First-principles data

When B3Zr7 (space group P6_3mc) is calculated with DFT (r2SCAN), the mass per unit volume is 6.29 g/cm^3, the energy relative to competing phases is 146 meV per atom, the crystal binding energy relative to isolated atoms is 6.17 eV per atom and the density of states at the Fermi energy is 0.41 per eV per atom.